compound & space group & system & theory & remark & total magnetic moment difference (cell with one vacancy minus perfect cell) [Bohr magnetons] \\
\hline
BaPt3Si & P4mm & neutral Ba vacancy & r²SCAN & - & 0.00 \\
GaAlSb₂ & I4̄2d & neutral Ga-site vacancy (VGa) & r2SCAN+rVV10 & - & 0.00 \\
Mg₃AlMo₄N₈ & P6₃/mmc & neutral N-site vacancy (VN) & r²SCAN & - & 0.00 \\
In₂TeS₄ & I4/m & neutral In-site vacancy (VIn) & r2SCAN+rVV10 & - & 1 \\
ThPtAl₃ & I4mm & neutral Al-site vacancy (VAl) & r²SCAN & - & 0.00 \\
Ge5As2Te8 & P-3m1 & neutral Te vacancy & r2SCAN+rVV10 & - & 0.00 \\
MgGa2SiN4 & Pmn21 & neutral N vacancy & r²SCAN & - & 1 \\
Mn₃Pd₅ & Cmmm & neutral Mn-site vacancy (VMn) & r²SCAN & - & 5.14 \\
NiGa₂O₄ (nickel gallate) & Imma & neutral O-site vacancy (VO) & r2SCAN+U & - & 0.00 \\
TbPt2Al & Pnma & neutral Pt vacancy & r²SCAN & 4f moments left out & 0.00 \\
YCrO₃ (yttrium chromite) & Pnma & neutral Cr-site vacancy (VCr) & r²SCAN & - & 0.10 \\
MoAl₄ & Cm & neutral Mo-site vacancy (VMo) & r²SCAN & - & 0.00 \\
ScPd & Pm3̄m & neutral Sc-site vacancy (VSc) & r²SCAN & - & 0.00 \\
BaGaBi₂ & Cccm & neutral Ga-site vacancy (VGa) & r2SCAN+rVV10 & - & 0.00 \\
Ba₅Ti₂N₆ & P1̄ & neutral N-site vacancy (VN) & r²SCAN & - & 0.97 \\
Zr₃ON & R3̄ & neutral N-site vacancy (VN) & r²SCAN & - & 0.00 \\